DFT results

compound & system & method & activation barrier relative to the adsorbed reactant [eV] \\
\hline
dissociation of Rh(acac)(CO)* into Rh(CO)* and acac* on the Rh(111) surface & acac: acetylacetonate & RPBE//rev-vdW-DF2 & 0.83 \\